Calculated properties

| Crystal | Symmetry | Theory | Remark | Result |
|---|---|---|---|---|
| CaAu7In2Si2 | C2/m | DFT (r2SCAN) | - | Au 5d electron count per atom (filled states) 9.7; band center ε_5d − EF of occupied Au states -5.01 eV; In 5s electron count per atom (filled states) 1.5; band center ε_5s − EF of occupied In states -5.18 eV; In 5p electron count per atom (filled states) 2.0; band center ε_5p − EF of occupied In states -3.50 eV |
| Nb2PdSe4S2 | C2/m | r²SCAN+rVV10 | - | imaginary part of the interband dielectric function at 3 eV 12; imaginary part of the interband dielectric function at 5 eV 11 |
| Nb4Ru5Al | P4/mmm | DFT (r2SCAN) | - | minimum ruthenium–aluminum bond distance d_min 2.65 angstrom; minimum niobium–ruthenium bond distance d_min 2.68 angstrom |
| Mg2Pd3Ag3 | Pmmm | DFT (r2SCAN) | - | plasma frequency ωp 5.58 eV; root-mean-square Fermi velocity 10.2 ×10⁵ m/s; electrical resistivity times electron MFP 16.8 ×10⁻¹⁶ Ω m²; plasma frequency along the direction where it is lowest 5.33 eV; maximum Drude plasma frequency 5.88 eV; ρλ product along the best axis 15.5 ×10⁻¹⁶ Ω m² |
| MnIrGe | P-62m | DFT (r2SCAN) | metallic, and in good metals electrons carry most of the heat | K/G 2.66; speed of sound (longitudinal) 4.55 km s⁻¹; speed of sound (transverse waves) 2.28 km s⁻¹; average sound speed v_avg 2.55 km s⁻¹; Debye characteristic temperature 310 K; theoretical minimum κL 0.84 W/(m·K) |
| Ti6PtAs2 | P-62m | DFT (r2SCAN) | - | CIELAB lightness L* 79; CIELAB a* 3; CIE b* 6; C*ab 7 |
| AsSe2 | C2/m | hybrid DFT (HSE06) | - | theoretical E_gap 1.1 eV |
| Ba2Ni2Rh | R-3m | r²SCAN+rVV10 | - | bare intraband plasma frequency ħω_p 2.73 eV; minimum Drude plasma frequency over polarization directions 1.76 eV; lowest plasmon excitation energy 6.51 eV; Q_LSP (−ε′/ε″) at 633 nm 0.03; percentage of solar radiation absorbed by an opaque slab 49 %; visible light transmittance of a 10 nm film 37 % |
| NaBiWMoO8 | I-4 | DFT (r2SCAN) | - | cell volume per atom 13 Å³ per atom |
| Zr3NiIr2Zn2Ga | Amm2 | DFT (r2SCAN) | - | density of states at the Fermi level 0.64 per eV per atom |
| AgVF6 | R-3m | DFT (r2SCAN) | - | Vzz(F) 6.78 ×10²¹ V/m²; asymmetry parameter η of the F EFG tensor 0.42 |
| CaY2Ni4In2 | C2/m | DFT (r2SCAN) | - | reflectance at 450 nm 52 %; reflectance at 550 nm 52 %; reflectance at 633 nm 54 %; reflectance at 650 nm 55 % |